NbSi2 (niobium disilicide) (P6222), point defect Cu_Si by PBEsol on r²SCAN geometries (remark: not checked against measurements) => solution energy (against bulk Cu and bulk Si) 1.31 eV